DFT-r2SCAN gives an O atom (bonded to 3 Ga; 3.74 Å from the defect) at interstitial H (charge -1; as a hydroxyl; nearest metals Ga at 2.3 Å, Ga at 2.4 Å, Ga at 2.4 Å, Zn at 2.7 Å and Ga at 3.1 Å) in amorphous gallium-zinc oxide (5:1 Ga:Zn) (remark: such values missed their lab check; a learned potential made the glass; metals trap two of the electrons; includes a lasting rearrangement of the glass) a ¹⁷O QCC (C_Q) of 6.28 MHz and an EFG asymmetry parameter η of 0.75.
HSE06 on r2SCAN geometries gives an O atom (bonded to 1 In and 2 Ga at 1.87 to 2.06 Å) in amorphous In-Ga-Zn oxide (In:Ga:Zn = 5:1:3) (defect-free, quenched sample 6) (remark: such values missed their lab check; a learned potential made the glass) a ¹⁷O QCC (C_Q) of -4.40 MHz.
HSE06 on r2SCAN geometries gives an O atom (bonded to 3 Ga; 3.52 Å from the defect) at an O vacancy holding two H (charge +2; as one H on metal and a hydroxyl; the missing O was bonded to 3 Ga; nearest metals Ga at 1.9 Å, Ga at 1.9 Å, Ga at 3.1 Å, Ga at 3.8 Å and Ga at 3.9 Å) in amorphous indium-gallium oxide (1:5 In:Ga) (remark: such values missed their lab check; a learned potential made the glass) a ¹⁷O QCC (C_Q) of 4.42 MHz.
DFT-r2SCAN predicts that an O atom (bonded to 1 In and 2 Ga; 3.55 Å from the defect) at interstitial H (charge +1; as a hydroxyl; nearest metals Ga at 2.3 Å, Zn at 2.5 Å, Ga at 2.7 Å, In at 2.7 Å and Ga at 3.0 Å) in amorphous indium gallium zinc oxide with an atomic ratio of In:Ga:Zn = 3:2:1 (remark: such values missed their lab check; a learned potential made the glass) has a ¹⁷O QCC (C_Q) of 5.39 MHz and an EFG asymmetry parameter η of 0.80.
LAK on r2SCAN geometries predicts that an O atom (bonded to 3 Ga; 3.76 Å from the defect) at an O vacancy holding one H (charge +1; as H on metal; the missing O was bonded to 3 Ga; nearest metals Ga at 1.8 Å, Ga at 2.2 Å, Ga at 2.3 Å, Ga at 3.1 Å and Ga at 3.6 Å) in amorphous Ga2O3 (remark: such values missed their lab check; a learned potential made the glass) has a ¹⁷O QCC (C_Q) of 4.77 MHz.
LAK on r2SCAN geometries predicts that an O atom (bonded to 4 In; 3.82 Å from the defect) at interstitial H (charge -1; as a hydroxyl; nearest metals In at 2.5 Å, In at 2.5 Å, In at 2.6 Å, In at 2.8 Å and In at 3.2 Å) in amorphous indium-gallium oxide (3:1 In:Ga) (remark: such values missed their lab check; a learned potential made the glass; metals trap two of the electrons, and in HSE06 such forms are almost never as stable as charge +1; includes a lasting rearrangement of the glass) has a ¹⁷O QCC (C_Q) of -3.27 MHz.
LAK on r2SCAN geometries predicts that an O atom (bonded to 3 In and 1 Ga; 3.56 Å from the defect) at an O vacancy with one H 2.6 Å away (charge -1; as H on metal; the missing O was bonded to 1 In, 1 Ga and 1 Zn; the metals nearest to the vacant site are In at 1.5 Å, Ga at 1.6 Å, Ga at 2.6 Å, Ga at 3.5 Å and Ga at 3.6 Å) in glassy InGaZnO<sub>4</sub> (remark: such values missed their lab check; a learned potential made the glass; the structure isn't a minimum in HSE06; metals trap two of the electrons, and in HSE06 such forms are almost never as stable as charge +1) has a ¹⁷O QCC (C_Q) of -2.17 MHz.
HSE06 on r2SCAN geometries gives an O atom (bonded to 1 In and 2 Ga; 1.96 Å from the defect) at interstitial H (charge +1; as a hydroxyl; nearest metals Ga at 2.4 Å, Zn at 2.5 Å, Ga at 3.1 Å, Ga at 3.2 Å and Ga at 3.3 Å) in amorphous indium gallium zinc oxide with an atomic ratio of In:Ga:Zn = 1:4:1 (remark: such values missed their lab check; a learned potential made the glass; includes a lasting rearrangement of the glass) a ¹⁷O QCC (C_Q) of -3.75 MHz.
HSE06 on r2SCAN geometries predicts that an O atom (bonded to 1 In and 2 Ga; 2.71 Å from the defect) at an O vacancy holding one H (charge -1; as H on metal; the missing O was bonded to 1 In and 2 Ga; nearest metals In at 1.5 Å, Ga at 2.1 Å, Ga at 2.1 Å, In at 3.2 Å and Ga at 3.4 Å) in amorphous indium-gallium oxide (2:1 In:Ga) (remark: such values missed their lab check; a learned potential made the glass; the structure isn't a minimum in HSE06; it may ionize in a larger cell; metals trap two of the electrons, and in HSE06 such forms are almost never as stable as charge +1) has a ¹⁷O QCC (C_Q) of -4.57 MHz.
HSE06 on r2SCAN geometries predicts that an O atom (bonded to 2 In and 2 Zn at 2.00 to 2.10 Å) in amorphous indium gallium zinc oxide with an atomic ratio of In:Ga:Zn = 5:1:6 (pristine, quenched model 5) (remark: such values missed their lab check; a learned potential made the glass) has a ¹⁷O QCC (C_Q) of 3.21 MHz.
LAK on r2SCAN geometries gives an O atom (bonded to 4 In; 3.91 Å from the defect) at interstitial H (charge +1; as a hydroxyl; nearest metals In at 2.5 Å, In at 2.6 Å, In at 2.7 Å, In at 2.8 Å and Zn at 2.9 Å) in amorphous indium-zinc oxide (5:1 In:Zn) (remark: such values missed their lab check; a learned potential made the glass) a ¹⁷O QCC (C_Q) of 2.00 MHz.
DFT-r2SCAN gives an O atom (bonded to 3 Zn at 1.83 to 1.89 Å) in amorphous gallium-zinc oxide (2:1 Ga:Zn) (pristine, quenched model 6) (remark: such values missed their lab check; a learned potential made the glass) a ¹⁷O QCC (C_Q) of 3.96 MHz and an EFG asymmetry parameter η of 0.39.
DFT-r2SCAN gives an O atom (bonded to 3 In and 1 Ga at 1.91 to 2.30 Å) in amorphous In-Ga-Zn oxide (In:Ga:Zn = 2:1:3) (defect-free, quenched sample 6) (remark: such values missed their lab check; a learned potential made the glass) a ¹⁷O QCC (C_Q) of 2.99 MHz and an EFG asymmetry parameter η of 0.68.
DFT-r2SCAN predicts that an O atom (bonded to 1 In and 2 Ga; 2.93 Å from the defect) at an O vacancy (charge +2; the missing O was bonded to 1 In and 2 Ga; nearest metals In at 2.4 Å, Ga at 2.5 Å, Ga at 2.6 Å, Ga at 2.8 Å and Ga at 3.2 Å) in amorphous indium-gallium oxide (1:2 In:Ga) (remark: such values missed their lab check; a learned potential made the glass; includes a lasting rearrangement of the glass) has a ¹⁷O QCC (C_Q) of 5.26 MHz and an EFG asymmetry parameter η of 0.18.
HSE06 on r2SCAN geometries gives an O atom (bonded to 4 Zn at 1.94 to 2.04 Å) in amorphous In-Zn oxide (In:Zn = 1:2) (defect-free, quenched sample 7) (remark: such values missed their lab check; a learned potential made the glass; the sign means little, as η is near 1) a ¹⁷O QCC (C_Q) of -1.23 MHz.
DFT-r2SCAN gives an O atom (bonded to 1 Ga and 3 Zn; 3.25 Å from the defect) at interstitial H (charge +1; as a hydroxyl; nearest metals Ga at 2.4 Å, Zn at 2.4 Å, Zn at 2.5 Å, Ga at 2.6 Å and Zn at 2.7 Å) in amorphous Ga-Zn oxide (Ga:Zn = 1:5) (remark: such values missed their lab check; a learned potential made the glass) a ¹⁷O QCC (C_Q) of -2.88 MHz and an EFG asymmetry parameter η of 0.36.